{"formula": "cubic MgTiNi₂", "sg": "Fm3̄m", "case": "(111) face, without spin polarization", "xc": "r²SCAN", "surface energy [J/m2]": 1.80}